Calculated properties

α-cristobalite SiO2(101) surface with 4.9 single silanol groups/nm², reaction O-SiH2(NEt2)* + H → O-SiH2(NEtCHMe)* + H2 (hydrogen abstraction by a radical; following O-H* + SiH2(NEt2)2 → O-SiH2(NEt2)* + HNEt2; the grafted Si is bonded to one O of the surface), calculated in a cell of 1.63 square nanometers | HSE06-D3(BJ)//r2SCAN+rVV10 (remark: not checked against measurements) | reaction barrier with respect to the adsorbed initial state 0.06 eV | energy of the transition state with respect to the infinitely separated reactants 0.11 eV | reverse barrier height measured from the adsorbed product state 0.54 eV | largest energy rise from any state to any later state along the reaction coordinate, including product desorption 0.11 eV
bimolecular gas-phase insertion step SiCl2 + ScBr3 → Sc(SiBrCl2)Br2 | ωB97X-D3(BJ) (remark: the bond is only partly broken in the product) | charge on the scandium centre in the product by Hirshfeld partitioning 0.40 e | charge on the silicon centre in the product by Hirshfeld partitioning 0.20 e
flake-C13 adsorbed on Ir(111), flake-C13: three fused rings of six bare carbon atoms, around one that they share | rev-vdW-DF2 (remark: this method missed its lab check) | formation energy relative to CH4(g) and H2(g) 20.96 eV
HfO2:Yb (18.8 cat%) in the monoclinic P21/c phase with compensating V_O on 4.69% of sites, fully relaxed Hf26Yb6O61 supercell, one special quasi-random structure | GGA-PBEsol (remark: not checked against measurements) | shortest cell edge in the pseudocubic setting 5.162 Å | intermediate edge length of the pseudocubic cell 5.187 Å | longest pseudocubic lattice constant 5.306 Å
the aqueous cleavage of the Si-O bond of Si(OSiH3)2F-OSiH3 (a cluster model of SiO2) by HF with acetic acid, 3 further explicit waters, etchant at 1 mol/L, its parts already together, associative path | ωB97M-V/C-PCM//B3LYP-D4 (remark: this method missed its lab check) | Gibbs free energy of the reactant complex relative to the separated reactants at 25 °C 43.8 kJ mol⁻¹ | Gibbs energy of activation Δ‡G for TS1 measured from the isolated reactants (formation of the Si-F bond, 25 °C) 58.2 kJ mol⁻¹ | Gibbs free energy at 25 °C of adduct intermediate Int1 referenced to the infinitely separated reactants 49.9 kJ mol⁻¹ | second-intermediate free energy referenced to the free reactants (adduct, 25 °C) 52.7 kJ mol⁻¹ | G_rel of the product complex (25 °C, reference: infinitely separated reactants) 37.8 kJ mol⁻¹
reaction NiCl2* + Si* → NiCl* + SiCl* on Ni-terminated δ-Ni2Si(100) (axes b < a < c) | harmonic transition-state theory on RPBE//rev-vdW-DF2 (remark: the saddle is only one stage's, and another may be higher; DFT didn't follow the whole path) | lg(k_rev/s⁻¹) at 300 °C, site-normalised, unit coverages 8.2
amorphous In-Ga-Zn oxide (In:Ga:Zn = 3:2:1), O atom (bonded to 3 In and 1 Ga; 3.27 Å from the defect) at interstitial H (charge -1; as H on metal; nearest metals Ga at 1.6 Å, In at 2.5 Å, In at 2.7 Å, Ga at 3.2 Å and Ga at 3.3 Å) | HSE06 on r2SCAN geometries (remark: such values missed their lab check; a learned potential made the glass; usually not the lowest form at this charge; includes a lasting rearrangement of the glass; the sign means little, as η is near 1) | nuclear quadrupole coupling constant C_Q of ¹⁷O 2.12 MHz
unsupported (101) nanosheet comprising 6 cationic layers of t-HfO2 (P42/nmc), indexed on a 3.6 × 3.6 × 5.2 Å cell, bare, doped with 1 La for Hf and 1 interstitial H per 45 Å² cell, dopants in the second cation layer | r2SCAN+rVV10 (remark: not checked against measurements; the doped film is only metastable) | mean CN_eff(La) 7.8 | average La–ligand distance in the first coordination shell 2.448 Å | average Bader charge of La 2.16 e | min. La–H dist. 3.60 Å | average bond vector change in regions remote from the dopants 0.03 Å
zinc-blende carborundum, Pd substitutional on Si | r²SCAN | nearest-neighbour Pd–C distance, charge state -1 2.09 Å | Pd off-site displacement, q = -1 0.01 Å
a-InGaZnO4 at a low density of 5.24 g/cm³, O atom (bonded to 4 In at 2.12 to 2.49 Å), no defects, quench #4 | r²SCAN (remark: such values missed their lab check; a learned potential made the glass) | nuclear quadrupole coupling constant C_Q of ¹⁷O 3.19 MHz | quadrupole asymmetry parameter η 0.87
the reaction AlHF* → AlH* + F* on W(110) | harmonic transition-state theory on optB88-vdW//rev-vdW-DF2 (remark: the same calculation in rev-vdW-DF2 missed its lab check on barriers) | log10(k_1/s⁻¹), forward step, T = 200 °C -0.1 | log10(k_1/s⁻¹), forward step, T = 300 °C 2.0 | log10(k_1/s⁻¹), forward step, T = 400 °C 3.6 | lg(k_rev/s⁻¹) at 300 °C, site-normalised, unit coverages 10.7
bare (-111)-oriented monoclinic ZrO2 surface, etch step F2(g) → F (on 1 O and 1 Zr) + F (on 1 Zr) (F2 breaking its F-F bond), computational cell spanning 1.33 nm² in the surface plane | r2SCAN+rVV10 | HOMO level of the slab before the etch step (E_vac = 0) -6.88 eV | lowest unoccupied orbital energy of the initial slab on the absolute vacuum scale -2.72 eV | out-of-plane dipole change per cell with the reaction products still adsorbed (relative to the surface before reaction, positive outwards) -0.34 e Å
gas-phase dissociative ionization e⁻ + SnMe3(OSiMe3) → SnMe3⁺ + OSiMe3 + 2 e⁻ | PBE0-D3(BJ)//ωB97X-D3(BJ) (remark: not checked against measurements) | 0 K thermochemical threshold energy 10.46 eV
gas-phase reaction Sb(NEt2)3 + NH3 → Sb(NH2)(NEt2)2 + HNEt2 | PBE0-D3(BJ) (remark: not checked against measurements; the barrier from the reactants' complex may be much higher) | one-step enthalpic barrier at 298 K, measured from the isolated reactants 64.8 kJ mol⁻¹ | entropic term ΔS‡ of the one-step barrier at 298 K and 1 bar, measured from separated reactants -170 J/(mol K)
germanium, H interstitial adjacent to Sn on a lattice site, at the measured lattice, charge -1, atom: Ge with 1 H at 1.66 Å, 3 Ge at 2.43 Å and 1 Sn at 2.81 Å, 1.7 Å from the defect | HSE06 ΔSCF on r2SCAN geometries (remark: such values missed their lab check; one k-point can split like atoms by about 0.3 eV) | Ge 2p XPS chemical shift relative to the defect-free host -0.50 eV
Al0.67Sc0.33N:Ge with compensating cation vacancies, layered hexagonal with the layers fixed flat, cation-site fractions 6.25% Ge and 2.08% vacant, fully relaxed Al28Sc16Ge3N48 supercell, one special quasi-random structure | DFT-LDA (remark: not checked against measurements) | relative energy with respect to the wurtzite phase 56.6 meV per formula unit
V–Tl pair (neutral atoms, isolated), energies in the center-of-mass system, collision at zero impact parameter, lowest state found | scalar-relativistic ωB97M-V (remark: not checked against measurements) | r_min at 300 eV 0.886 Å | r_min at 1000 eV 0.651 Å | r_min at 3000 eV 0.4661 Å
the reaction NH3* → NH2* + H* on Rh(111) precovered with 2.0 CH2CHCH2 per nm², 1.01 nm² cell | r2SCAN+rVV10//rev-vdW-DF2 (remark: not checked against measurements; the slab's lower magnetic state isn't used) | reaction energy at infinite separation of the adsorbed species -0.10 eV
Sc–Br pair (neutral atoms, isolated), lowest unrestricted SCF solution located | scalar-relativistic r2SCAN | number of spin-up minus spin-down electrons with the atoms 2 Å apart 2 | number of spin-up minus spin-down electrons with the atoms 2.2 Å apart 2
a-InGaZnO (In:Ga:Zn = 1:1:4), O atom (bonded to 1 In, 1 Ga and 1 Zn; 3.34 Å from the defect) at an O vacancy holding one H (charge +1; as H on metal; the missing O was bonded to 1 In and 2 Zn; nearest metals Zn at 1.8 Å, In at 2.0 Å, Zn at 3.0 Å, Zn at 3.1 Å and Ga at 3.1 Å) | r²SCAN (remark: not checked against measurements; a learned potential made the glass; without the cell's charged background, about 0.2 eV higher per unit of positive charge; with the core hole its sign may differ) | initial-state O 1s binding energy relative to the average for oxygen in the defect-free film 0.21 eV | initial-state ΔBE(O 1s) vs. the same atom without the defect 0.10 eV
Cl:Si(111) surface, reaction P(SiH3)3(g) + Cl* → P(SiH3)2* + SiH3Cl(g) (exchange with a surface group; the two bonds swap partners) at a surface Si atom, calculated in a cell of 1.15 square nanometers | transition-state theory on HSE06-D3(BJ)//r2SCAN+rVV10 (remark: not checked against measurements) | log10 of the reaction rate per free site (s⁻¹) from the gas phase at 1 Torr and 400 °C -21.1 | log10 of the reaction rate per free site (s⁻¹) from the gas phase at 1 Torr and 600 °C -16.7 | log10 of the reaction rate per free site (s⁻¹) from the gas phase at 1 Torr and 800 °C -13.9 | log10 of the reaction rate per free site (s⁻¹) from the gas phase at 1 Torr and 1000 °C -12.0 | log10 of the rate constant (s⁻¹) for reaction from the adsorbed state at 400 °C -13.3 | log10 of the rate constant (s⁻¹) for reaction from the adsorbed state at 600 °C -8.4
gaseous HfCl3(OiPr), name: trichloro(isopropoxo)hafnium | ωB97X-D3(BJ) | Hf–Cl interatomic distance (central atom to ligand) 2.342 Å | internuclear separation R(Hf–O) 1.870 Å | minimum Cl-Hf-Cl angle 110 degrees | maximum Cl-Hf-Cl angle 111 degrees | minimum bond angle θ(Cl–Hf–O) 108 degrees | max. bond angle Cl-Hf-O 109 degrees
a-InGaZnO (In:Ga:Zn = 2:1:1), In atom (bonded to 4 O; to 5 O without the defect; 2.65 Å from the defect) at an O vacancy holding one H (charge +1; as H on metal; the missing O was bonded to 3 In and 1 Ga; nearest metals In at 2.0 Å, Ga at 2.0 Å, In at 2.7 Å, In at 3.3 Å and Ga at 3.6 Å) | LAK on r2SCAN geometries (remark: such values missed their lab check, which had only other elements; a learned potential made the glass) | ¹¹⁵In nuclear quadrupole coupling constant (C_Q) 340 MHz
zinc-blende boron nitride, N vacancy, charge +3, atom: B with 3 N at 1.46 Å, 1.9 Å from the defect | r2SCAN ΔSCF (remark: such values missed their lab check, which had only other elements; less sure, as charge may have moved towards the hole) | B 1s XPS chemical shift relative to the defect-free host 2.35 eV | screening contribution to the B 1s binding-energy shift with respect to the pristine crystal -0.25 eV
C2/m β-Ga2O3 with 4.17% W-for-Ga substitution (1.6×10²¹ dopants per cm³), neutral dopant in a periodic supercell, site coordinated by 6 O, undoped r2SCAN lattice parameters, C_s site symmetry, without SOC | HSE06 on r2SCAN geometries (remark: not checked against measurements) | folding-corrected conduction band slope dE/dk relative to the undoped band's, at the energy one electron per dopant would fill up to 0.99 | Bloch character of the unfolded conduction band at the filling level for one electron per dopant atom 97 % | fraction of conduction-band weight on tungsten at the level one electron per dopant would fill to 0.7 % | projection of the pristine host conduction band onto the atom the dopant replaces, at the Fermi energy assuming one electron per dopant 2.1 %
tetragonal (P42/nmc) Hf0.5Zr0.5O2, clamped to the polar phase's (001) plane at -3% biaxial strain, in its own lowest orientation, one quasi-random Hf16Zr16O64 cell | r2SCAN+rVV10 (remark: this method missed its lab check) | total energy difference with respect to the Pca2_1 ferroelectric film 16.8 meV per formula unit
adsorbate-free Mo(110), C atom (bonded to 3 H and C) of intact adsorbed RuCpEt(CO)2, surface concentration Γ = 0.89 nm⁻² | r2SCAN ΔSCF on r2SCAN+rVV10 geometries (remark: its lab check passed, but had no case like this) | C 1s binding energy (referenced to the Fermi level, calibrated to one measured line) 284.62 eV
I in place of one Al atom 4.3 Å below the Al/Rh-terminated RhAl(110) surface | r2SCAN+rVV10 on rescaled rev-vdW-DF2 geometries (remark: the same calculation in rev-vdW-DF2 missed its lab check on pure metals) | substitution energy of I for Al (I referenced to gas-phase HI minus ½ H2, Al to solid Al) 6.88 eV
dissociative electron ionisation of isolated SbH2(SH) (products: SbH2, SH⁺, 2 e⁻) | ωB97M-V//ωB97X-D3(BJ) (remark: not checked against measurements) | 0 K thermochemical threshold energy 12.87 eV
Mg-doped antipolar orthorhombic Pbca ZrO2 with 3.12% Mg on the cation sites and 1.56% charge-compensating O vacancies on the O sites, epitaxially strained to the (111) plane of the polar phase at -3% biaxial strain, in its own lowest-energy orientation, single Zr31MgO63 SQS | DFT-LDA (remark: not checked against measurements) | shortest cell edge in the pseudocubic setting 4.945 Å | intermediate edge length of the pseudocubic cell 4.996 Å | longest pseudocubic lattice constant 5.143 Å
Ge–La pair (neutral atoms, isolated), vs. E_cm, classical scattering on the repulsive part of V(r), lowest state found | scalar-relativistic MP2 (remark: not checked against measurements; less sure, as one determinant describes the pair poorly) | momentum-transfer cross section at 100 eV 5.08 Å² | momentum-transfer cross section at 300 eV 3.12 Å² | momentum-transfer cross section at 1000 eV 1.72 Å² | momentum-transfer cross section at 3000 eV 0.903 Å²
a-InGaZnO (In:Ga:Zn = 1:3:2), Ga atom (bonded to 4 O; 3.58 Å from the defect) at interstitial H (charge -1; as H on metal; nearest metals In at 1.8 Å, Zn at 2.2 Å, Zn at 2.9 Å, Zn at 2.9 Å and Ga at 3.1 Å) | HSE06 on r2SCAN geometries (remark: such values missed their lab check; a learned potential made the glass; usually not the lowest form at this charge; includes a lasting rearrangement of the glass) | C_Q(⁷¹Ga) 22.7 MHz